InGaZnO4 (amorphous, quench rate = 3 K/ps), O atom (bonded to 2 In, 1 Ga and 1 Zn; 3.61 Å from the defect) at interstitial H (charge -1; as a hydroxyl; nearest metals Ga at 2.2 Å, In at 2.5 Å, Zn at 2.6 Å, Ga at 2.7 Å and Ga at 2.8 Å) | r²SCAN (remark: not checked against measurements; a learned potential made the glass; it may ionize in a larger cell; metals trap two of the electrons, and in HSE06 such forms are almost never as stable as charge +1; includes a lasting rearrangement of the glass; without the cell's charged background, about 0.2 eV higher per unit of positive charge; with the core hole its sign may differ) | initial-state O 1s binding-energy shift (relative to its element's mean in the defect-free film): -0.06 eV | initial-state O 1s binding-energy shift (relative to the same atom without the defect): -0.20 eV